With transition-state theory on ωB97M-V//r²SCAN+rVV10, we obtain for the reaction MoO2Br2 → MoO2Br* + Br* at a full inhibitor layer of acetylacetone (enol) (bound by Hacac + OH* → C5H7O2* + H2O; 3.6 per nm²), less one molecule per cell, on amorphous Al2O3 with 7.2 OH per nm² (1.11 nm² cell, gas at 10 Pa) (remark: not checked against measurements; a product has no bond to the surface, and might desorb; from a constrained structure, not a true saddle; one patch of a glass that a learned potential made; the product can fall back, so it assumes a further step that takes 1 s; the slab has a lower form; with estimated vibrations) a log10 of the site-normalized net reaction rate in s⁻¹ at 250 °C, with competing channels neglected of -2.1, a log10 of the site-normalized net reaction rate in s⁻¹ at 400 °C, with competing channels neglected of -4.7 and a log10 of the site-normalized net reaction rate in s⁻¹ at 550 °C, with competing channels neglected of -6.4. With transition-state theory on r²SCAN+rVV10, we obtain for the reaction MoO2Cl2 → MoO2Cl* + Cl* at a full inhibitor layer of acetylacetone (enol) (bound by Hacac → C5H7O2* + ½ H2; 3.3 per nm²), less one molecule per cell, on bare Mo(110) (1.54 nm² cell, gas at 10 Pa) (remark: not checked against measurements; from a constrained structure, not a true saddle; its electronic state is in doubt; the product can fall back, so it assumes a further step that takes 1 s; with estimated vibrations) a log10 of the site-normalized net reaction rate in s⁻¹ at 250 °C, with competing channels neglected of -4.5, a log10 of the site-normalized net reaction rate in s⁻¹ at 400 °C, with competing channels neglected of -3.5 and a log10 of the site-normalized net reaction rate in s⁻¹ at 550 °C, with competing channels neglected of -2.8. Calculations on the reaction Ta(NtBu)(NMe2)3 → Ta(NtBu)(NMe2)2* + NMe2* (Ta(NtBu)(NMe2)3 = (tert-butylimido)tris(dimethylamido)tantalum) at a full inhibitor layer of aniline (bound by aniline → C6H6N* + ½ H2; 2.0 per nm²), less one molecule per cell, on W(110) (clean surface) (10 Pa gas pressure, 1.48 nm² cell) with transition-state theory on rev-vdW-DF2//r²SCAN+rVV10 (remark: not checked against measurements; an unconfirmed saddle; the product can fall back, so it assumes a further step that takes 1 s; with estimated vibrations) yield a log10 of the site-normalized net reaction rate in s⁻¹ at 150 °C, with competing channels neglected of -0.9, a log10 of the site-normalized net reaction rate in s⁻¹ at 250 °C, with competing channels neglected of -0.9 and a log10 of the site-normalized net reaction rate in s⁻¹ at 350 °C, with competing channels neglected of -3.6. Calculations on the reaction O-[C3H9Si]* + Ru(EtCp)2 → O-Ru(EtCp)* + [C3H9Si]EtCp (Ru(EtCp)2 = bis(ethylcyclopentadienyl)ruthenium) at a full inhibitor layer of (dimethylamino)trimethylsilane (bound by SiMe3(NMe2) + H* → SiC3H9* + C2H7N; 2.5 per nm²) on α-cristobalite SiO2(101) with 4.9 single silanols per nm² (1.63 nm² cell, gas at 10 Pa) with transition-state theory on ωB97M-V//r²SCAN+rVV10 (remark: not checked against measurements; from a constrained structure, not a true saddle; the final products' energy is unknown; with estimated vibrations) yield a log10 of the site-normalized net reaction rate in s⁻¹ at 150 °C, with competing channels neglected of -58.7, a log10 of the site-normalized net reaction rate in s⁻¹ at 250 °C, with competing channels neglected of -48.2 and a log10 of the site-normalized net reaction rate in s⁻¹ at 350 °C, with competing channels neglected of -40.9. Calculations on the reaction HfCp(NMe2)3 → C11H22HfN3* + H* (by C-H scission; HfCp(NMe2)3 = (cyclopentadienyl)tris(dimethylamido)hafnium) at a full inhibitor layer of benzotriazole (bound by benzotriazole → C6H4N3* + ½ H2; 4.7 per nm²), less one molecule per cell, on Cu(111) (clean surface) (10 Pa gas pressure, 1.48 nm² cell) with transition-state theory on r²SCAN+rVV10 (remark: not checked against measurements; a product has no bond to the surface, and might desorb; the inhibitors move aside, over an unknown barrier; with estimated vibrations) yield a log10 of the site-normalized net reaction rate in s⁻¹ at 150 °C, with competing channels neglected of -19.0, a log10 of the site-normalized net reaction rate in s⁻¹ at 250 °C, with competing channels neglected of -15.9 and a log10 of the site-normalized net reaction rate in s⁻¹ at 350 °C, with competing channels neglected of -13.7. Calculations on the reaction Ru(EtCp)2 → C14H17Ru* + H* (by C-H scission, on the surface's metal atoms; Ru(EtCp)2 = bis(ethylcyclopentadienyl)ruthenium) at a full inhibitor layer of methanethiol (bound by MeSH → CH3S* + ½ H2; 6.2 per nm²), less one molecule per cell, on TiN(100) (clean surface) (10 Pa gas pressure, 1.78 nm² cell) with transition-state theory on rev-vdW-DF2//r²SCAN+rVV10 (remark: not checked against measurements; a higher saddle may lie on the way; assumes that the H is carried off; with estimated vibrations) yield a log10 of the site-normalized net reaction rate in s⁻¹ at 150 °C, with competing channels neglected of -25.0, a log10 of the site-normalized net reaction rate in s⁻¹ at 250 °C, with competing channels neglected of -20.4 and a log10 of the site-normalized net reaction rate in s⁻¹ at 350 °C, with competing channels neglected of -17.3. With transition-state theory on r²SCAN+rVV10, we obtain for the reaction Hf(NMe2)4 → Hf(NMe2)3* + NMe2* (Hf(NMe2)4 = tetrakis(dimethylamido)hafnium) on bare Pt(111) (1.07 nm² cell, gas at 10 Pa) (remark: this method missed its lab check on sticking probabilities; a higher saddle may lie on the way; crowded by its periodic images; its electronic state is in doubt; the product can fall back, so it assumes a further step that takes 1 s; with estimated vibrations) a log10 of the site-normalized net reaction rate in s⁻¹ at 150 °C, with competing channels neglected of -3.6, a log10 of the site-normalized net reaction rate in s⁻¹ at 250 °C, with competing channels neglected of -2.7, a log10 of the site-normalized net reaction rate in s⁻¹ at 350 °C, with competing channels neglected of -2.0 and a log10 of the site-normalized net reaction rate in s⁻¹ at 450 °C, with competing channels neglected of -1.5. Calculations on the reaction N-H* + HfCp(NMe2)3 → N-Hf(C5H5)(NMe2)2* + HNMe2 (HfCp(NMe2)3 = (cyclopentadienyl)tris(dimethylamido)hafnium) at a full inhibitor layer of butanoic acid (bound by nPrCOOH + NH2* → C4H7O2* + NH3; 4.3 per nm²) on amorphous Si3N4, surface groups: 4.3 NH2/nm² + 4.3 NH/nm² (10 Pa gas pressure, 1.16 nm² cell) with transition-state theory on ωB97M-V//r²SCAN+rVV10 (remark: not checked against measurements; from a constrained structure, not a true saddle; its edge-sharing tetrahedra may be unusually reactive; one patch of a glass that a learned potential made; the final products' energy is unknown; the slab has a lower form; with estimated vibrations) yield a log10 of the site-normalized net reaction rate in s⁻¹ at 150 °C, with competing channels neglected of -55.7, a log10 of the site-normalized net reaction rate in s⁻¹ at 250 °C, with competing channels neglected of -45.9 and a log10 of the site-normalized net reaction rate in s⁻¹ at 350 °C, with competing channels neglected of -39.2. Calculations on the reaction O-H* + MoO2Cl2 → O-MoO2Cl* + HCl at a full inhibitor layer of butanethiol (bound by BuSH + OH* → C4H9S* + H2O; 3.3 per nm²) on amorphous HfO2 with 6.7×10¹⁴ OH/cm² (10 Pa gas pressure, 1.19 nm² cell) with transition-state theory on HSE06-D3(BJ)//r²SCAN+rVV10 (remark: not checked against measurements; from a constrained structure, not a true saddle; one patch of a glass that a learned potential made; the top may be a constrained point on the way into the layer; with estimated vibrations) yield a log10 of the site-normalized net reaction rate in s⁻¹ at 250 °C, with competing channels neglected of 1.5, a log10 of the site-normalized net reaction rate in s⁻¹ at 400 °C, with competing channels neglected of 1.1 and a log10 of the site-normalized net reaction rate in s⁻¹ at 550 °C, with competing channels neglected of 0.8. Calculations on the reaction Ru(EtCp)2 → C14H17Ru* + H* (by C-H scission; Ru(EtCp)2 = bis(ethylcyclopentadienyl)ruthenium) at a full inhibitor layer of acetylacetone (enol) (bound by Hacac → C5H7O2* + ½ H2; 2.5 per nm²), less one molecule per cell, on Ru(0001) (clean surface) (10 Pa gas pressure, 1.57 nm² cell) with transition-state theory on r²SCAN+rVV10 (remark: not checked against measurements; assumes that the H is carried off; with estimated vibrations) yield a log10 of the site-normalized net reaction rate in s⁻¹ at 150 °C, with competing channels neglected of 4.2, a log10 of the site-normalized net reaction rate in s⁻¹ at 250 °C, with competing channels neglected of 4.1 and a log10 of the site-normalized net reaction rate in s⁻¹ at 350 °C, with competing channels neglected of 3.7. Calculations on the reaction [C4H8O]H* + HfCl4 → [C4H8O]HfCl3* + HCl at a full inhibitor layer of butanal (bound by butanal + H* → C4H9O*; 3.0 per nm²), less one molecule per cell, on hydroxylated monoclinic ZrO2(-111), with 4.5 bridging OH per nm² (1.33 nm² cell, gas at 10 Pa) with transition-state theory on r²SCAN+rVV10 (remark: not checked against measurements; an unconfirmed saddle; with estimated vibrations) yield a log10 of the site-normalized net reaction rate in s⁻¹ at 150 °C, with competing channels neglected of -15.5, a log10 of the site-normalized net reaction rate in s⁻¹ at 250 °C, with competing channels neglected of -10.1 and a log10 of the site-normalized net reaction rate in s⁻¹ at 350 °C, with competing channels neglected of -6.3. With transition-state theory on rev-vdW-DF2//r²SCAN+rVV10, we obtain for the reaction MoO2Cl* + H2 → MoHOCl(OH)* on amorphous Ta2O5 with 4.7 OH per nm², carrying the product of O-H* + MoO2Cl2 → O-MoO2Cl* + HCl (10 Pa gas pressure, 1.27 nm² cell) (remark: not checked against measurements; one patch of a glass that a learned potential made; the adsorbed and transition states count from slightly different forms of the surface; the precursor's own reaction is doubtful; the product can fall back, so it assumes a further step that takes 1 s; the reference surface relaxed to a lower form; the slab has a lower form; with estimated vibrations) a log10 of the site-normalized net reaction rate in s⁻¹ at 150 °C, with competing channels neglected of -16.6, a log10 of the site-normalized net reaction rate in s⁻¹ at 250 °C, with competing channels neglected of -15.6, a log10 of the site-normalized net reaction rate in s⁻¹ at 350 °C, with competing channels neglected of -14.9 and a log10 of the site-normalized net reaction rate in s⁻¹ at 450 °C, with competing channels neglected of -14.5. Calculations on the reaction PH3 → PH2* + H* (with the H going to the surface's N or O, opening one of the surface's Si-N bonds) on amorphous Si2N2O surface model with NH2, OH and NH groups at respective areal densities of 1.7, 3.4 and 3.4 nm⁻² (10 Pa gas pressure, 1.18 nm² cell) with transition-state theory on HSE06-D3(BJ)//r²SCAN+rVV10 (remark: r2SCAN+rVV10 missed its lab check on sticking probabilities; its edge-sharing tetrahedra may be unusually reactive; one patch of a glass that a learned potential made; the product can fall back, so it assumes a further step that takes 1 s; the slab has a lower form) yield a log10 of the site-normalized net reaction rate in s⁻¹ at 150 °C, with competing channels neglected of -17.5, a log10 of the site-normalized net reaction rate in s⁻¹ at 250 °C, with competing channels neglected of -14.3, a log10 of the site-normalized net reaction rate in s⁻¹ at 350 °C, with competing channels neglected of -13.6 and a log10 of the site-normalized net reaction rate in s⁻¹ at 450 °C, with competing channels neglected of -13.3. Calculations on the reaction O-H* + Mo(NtBu)2(NMe2)2 → O-Mo(NtBu)2(NMe2)* + HNMe2 (Mo(NtBu)2(NMe2)2 = bis(tert-butylimido)bis(dimethylamido)molybdenum) on amorphous TiO2 with 4.1×10¹⁴ OH/cm² (10 Pa gas pressure, 1.46 nm² cell) with transition-state theory on HSE06-D3(BJ)//r²SCAN+rVV10 (remark: r2SCAN+rVV10 missed its lab check on sticking probabilities; a lower path may exist; one patch of a glass that a learned potential made; with estimated vibrations) yield a log10 of the site-normalized net reaction rate in s⁻¹ at 150 °C, with competing channels neglected of 4.2, a log10 of the site-normalized net reaction rate in s⁻¹ at 250 °C, with competing channels neglected of 4.1, a log10 of the site-normalized net reaction rate in s⁻¹ at 350 °C, with competing channels neglected of 3.6 and a log10 of the site-normalized net reaction rate in s⁻¹ at 450 °C, with competing channels neglected of 2.8. Calculations on the reaction Ru(tmm)(CO)3 → Ru(tmm)(CO)2* + CO* (Ru(tmm)(CO)3 = tricarbonyl(trimethylenemethane)ruthenium) at a full inhibitor layer of (dimethylamino)trimethylsilane (bound by SiMe3(NMe2) → SiC5H14N* + ½ H2; 2.0 per nm²), less one molecule per cell, on Co(0001) (clean surface) (10 Pa gas pressure, 1.47 nm² cell) with transition-state theory on rev-vdW-DF2//r²SCAN+rVV10 (remark: not checked against measurements; from a constrained structure, not a true saddle; the product can fall back, so it assumes a further step that takes 1 s; with estimated vibrations) yield a log10 of the site-normalized net reaction rate in s⁻¹ at 150 °C, with competing channels neglected of 2.6, a log10 of the site-normalized net reaction rate in s⁻¹ at 250 °C, with competing channels neglected of 1.9 and a log10 of the site-normalized net reaction rate in s⁻¹ at 350 °C, with competing channels neglected of 1.4. Calculations on the reaction O-H* + Ru(chd)(CO)3 → O-Ru(CO)3(chd·H)* (Ru(chd)(CO)3 = tricarbonyl(1,3-cyclohexadiene)ruthenium) on amorphous MoO3 with 4.1 OH per nm² (a model of molybdenum's native oxide) (1.46 nm² cell, gas at 10 Pa) with transition-state theory on r²SCAN+rVV10 (remark: this method missed its lab check on sticking probabilities; an electron probably moves on adsorption; one patch of a glass that a learned potential made; the product can fall back, so it assumes a further step that takes 1 s; with estimated vibrations) yield a log10 of the site-normalized net reaction rate in s⁻¹ at 150 °C, with competing channels neglected of -1.4, a log10 of the site-normalized net reaction rate in s⁻¹ at 250 °C, with competing channels neglected of -3.9, a log10 of the site-normalized net reaction rate in s⁻¹ at 350 °C, with competing channels neglected of -5.6 and a log10 of the site-normalized net reaction rate in s⁻¹ at 450 °C, with competing channels neglected of -6.8.